Computed values

Within r2SCAN+rVV10, Bi2MoO6 (100) on a Si (100) substrate is found to have an interfacial work of separation of 2.23 J m-2, a shortest interatomic distance across the interface of 1.63 Å and an interfacial dipole of 0.758 eV.